Compound & Space group & Method & Remark & Energy of mixing from MgZn4O5 and MgCd4O5 in the Cm structure [meV/atom] \\
\hline
ordered Mg$_{0.2}$Zn$_{0.4}$Cd$_{0.4}$O & Cm & DFT-PBE & doubtful: it includes the strain energy of another functional's geometry & 10.42 \\